Simulation summary

## Ti3Zn2 [I4/mmm]
GGA-PBE results
density: 5.69 g/cm³
energy above competing phases: -7 meV/atom
cohesive energy: 3.79 eV/atom
states at Fermi level: 0.85 per eV per atom

## TiCoBi [F-43m]
r²SCAN results
density: 9.77 g/cm³
energy above competing phases: 1 meV/atom
cohesive energy: 4.17 eV/atom

## Pb3Bi2Si3O12 [P6_3/m]
HSE results
band gap by HSE06: 4.22 eV

## ScCrCo6C [F-43m]
GGA-PBE results
density: 7.80 g/cm³
energy above competing phases: 66 meV/atom
cohesive energy: 5.23 eV/atom
states at Fermi level: 0.69 per eV per atom

## FeO2 [Fddd]
r2SCAN+U results
net moment: 0.0 μB/atom

## Fe2CoRhIr2 [P-3m1]
r²SCAN results
density: 13.59 g/cm³
energy above competing phases: 66 meV/atom
cohesive energy: 5.72 eV/atom
states at Fermi level: 0.58 per eV per atom

## Bi2MnS4 [C2/m]
r²SCAN results
density: 5.94 g/cm³
energy above competing phases: 4 meV/atom
cohesive energy: 3.42 eV/atom

## FeCr4VS8 [P2/m]
r²SCAN results
energy of formation: -1.0 eV/atom

## Ta7V2O9 [P2/m]
GGA-PBE results
net moment: 0.0 μB/atom

## cadmium(II) sulfide [Cmcm]
GGA-PBE results
density: 4.68 g/cm³
energy above competing phases: 228 meV/atom
cohesive energy: 2.33 eV/atom
measured: CdS (P63mc): density 4.82 g/cm³ (300 K), cohesive energy 2.84 eV per atom (heats of formation)

## BaZn(CO3)2 [P2_12_12_1]
r2SCANh results
energy of formation: -2.0 eV/atom

## NaBeSbF6 [P21]
HSE results
calculated band gap: 6.8 eV